crystal; symmetry; system; theory; remark; result; measured
Pt9Pd2Sb; P4/mmm, tetragonal; neutral Pt vacancy defect (site 2 of 4), 24-atom supercell; HSE06; -; density of states within about 0.4 eV of the Fermi energy 0.779 states/eV per atom; -
FeMn2S4; Cm; Zn substituting for Mn (6-fold site), 1 in 8; PBEsol+DMFT; -; "highest long-lived on-site d-electron moment in the paramagnetic (PM) phase 3.893 Bohr magnetons; max. instantaneous d moment 4.019 Bohr magnetons"; -
TiGaF6; R-3, rhombohedral; neutral Ga vacancy defect, 32-atom supercell; r²SCAN; doubtful: the run may have ended in a false, metastable or unconverged electronic or spin state; "density of states within about 0.4 eV of the Fermi energy 0.305 states/eV per atom; electron spin polarization in an energy window around E_F 41.63 %"; -
ScTi2PtN; I4/mcm, tetragonal; (100) surface plane, film 11.4 angstroms in thickness; optB88-vdW; -; work function 3.1 eV; -
ZrPt2S2Te4; P3m1, trigonal; neutral Zr antisite on the Pt site (next to 6 Te), 36-atom supercell; rev-vdW-DF2; -; density of states within about 0.4 eV of the Fermi energy 0.383 states/eV per atom; -
TaAlB; Cmcm; (100) surface, 6.6 Å film; HSE06; -; density of states within about 0.2 eV of the Fermi energy 0.420 states/eV per atom; -
scheelite-type BaWO4; -; Lu-for-Ba substitution, 1 out of 4; HSE06; doubtful; total spin moment per cell 1 Bohr magnetons; -
CrOCl; -; N substituting for O in a sheet, 25% N; HSE06; -; "computed largest E_g near the Fermi energy 1.722 eV; computed energy gap between occupied and unoccupied states 1.168 eV; total spin moment per cell 11 Bohr magnetons; maximum site-projected spin moment 2.835 Bohr magnetons"; -
Sb2TeSe4; C2/m, monoclinic; -; r²SCAN+D3(BJ); -; V/N 34 Å^3/atom; -
ordered PdIn0.5Al0.5; P4/mmm, tetragonal; (110) surface plane, film 4.3 angstroms in thickness; r²SCAN+SOC; doubtful; work function 4.6 eV; -
Nb2C; Pnma; Ta substituting for Nb (site 2 of 2), 1 in 16; PBEsol; -; ΔE_sub -0.1 eV; -
alpha-FeSi2; -; -; LDA; doubtful: it includes the strain energy of another functional's geometry; formation energy -0.6 eV/atom; formation enthalpy -77.8 kJ/mol (tetragonal)
HfTiFeIr; F-43m, cubic; -; r²SCAN; -; computed VBM–CBM gap 0.0 eV; -
Ti2TaC2N; P-3m1, trigonal; neutral Ta vacancy defect, 24-atom cell, chemical potentials of the pure elements; PBEsol; -; formation energy E_f 6.1 eV; -
La8AsSe4S3; R-3m, rhombohedral; neutral La vacancy defect (next to 1 As, 2 S and 3 Se), 32-atom supercell; HSE06; -; density of states within about 0.4 eV of the Fermi energy 0.378 states/eV per atom; -
Sc3BiSe4TeS; Cm, monoclinic; -; r²SCAN+rVV10; -; "harmonic average of the effective mass of holes over crystal directions 0.764 mₑ; mixing energy relative to Bi4Se4TeS and Sc4Se4TeS in the C2/m structure 8.893 meV/atom"; -
MnCu4ZnAl2; P4/mmm, tetragonal; -; PBEsol; -; "lattice constant a 3.860 Å; c 6.714 Å"; -
VPd5; Cmmm, orthorhombic; (010) surface plane, film 22.8 angstroms in thickness; r²SCAN+rVV10; doubtful: it includes the strain energy of another functional's geometry; E_surf 1.9 J/m²; -
delafossite CuGaO2; R-3m, rhombohedral; (10-10) surface plane, film 5.1 angstroms in thickness; HSE06; doubtful: it includes the strain energy of another functional's geometry; E_surf 1.3 J/m²; -
CoS2O6F2; P-3, trigonal; two-dimensional structure, 1 monolayer; r²SCAN+rVV10; -; electron affinity 4.6 eV; -
InGa7Se5S3; P3m1, trigonal; -; r²SCAN0; -; "computed largest E_g near the Fermi energy 2.795 eV; computed energy gap between occupied and unoccupied states 2.795 eV"; -
InGaNSb; Pmn21, orthorhombic; (100) surface plane, film 9.6 angstroms in thickness; r²SCAN; -; VBM depth below vacuum 4.9 eV; -
Cs4KCuO2Se; P4/mmm; I substituting for Se, 1 in 4; r²SCANh; doubtful; total spin moment per cell 1 Bohr magnetons; -
chalcopyrite AgInS2; I-42d; Na substituting for In, 1 in 8; rev-vdW-DF2; doubtful: it includes the strain energy of another functional's geometry; ΔE_sub 1.1 eV; -